SnThIn2Te4 [P2/m, No. 10] | r2SCAN+rVV10 shifted to the HSE06 gap | zero-frequency electronic refractive index: 3.91 | high-frequency dielectric constant: 15.3 | refractive index n (λ = 589 nm): 4.64 | Δn (long-wavelength limit): 0.195 | birefringence at a wavelength of 589 nm: 0.828 | direct absorption onset at α = 1 μm⁻¹: 1.20 eV
Pt2NdSi2 [P4/nmm, No. 129] | r²SCAN | imaginary part of the dielectric constant due to interband transitions at 3 eV: 9.7 | imaginary part of the dielectric constant due to interband transitions at 5 eV: 9.0
Ga4Au3Cu7 [C2/m, No. 12] | r²SCAN | reflectivity (450 nm): 55 % | reflectivity (550 nm): 61 % | reflectivity (633 nm): 66 % | reflectivity (650 nm): 67 %
MnZnGeO4 [Pnma, No. 62] | r2SCAN+U | hole effective mass along the b axis: 14 mₑ | hole effective mass along the c axis: 24 mₑ | hole effective mass along a: 31 mₑ
GaNi2Sc6 [Immm, No. 71] | r²SCAN | magnetic moment per atom: 0.00 Bohr magnetons per atom
ZnCoSnF6 [P312] | r2SCAN+U shifted to the HSE06 gap | direct absorption onset at α = 1 μm⁻¹: 5.12 eV | computed onset energy in excess of the band gap Eg: 0.58 eV | direct absorption onset at α = 10 μm⁻¹: 5.32 eV | α at 589 nm (direct transitions only): 0.00 per μm | maximum theoretical PV efficiency for a 0.5-micrometer-thick absorber (direct absorption only): 0.0 %
V2CuS4 [Fd-3m, No. 227] | r²SCAN | bare Drude plasma energy: 1.16 eV | absorptance averaged over the solar spectrum in the opaque limit: 65 % | visible light transmittance of a 10 nm film: 45 % | mean imaginary dielectric constant ε₂ due to interband transitions at wavelengths of 800 to 2500 nm: 10
Pd2SrF11 [I4/mcm, No. 140] | r²SCAN | resistivity × MFP, worst axis: 177 ×10⁻¹⁶ Ω m² | charge-current spin polarization Pj: -100 %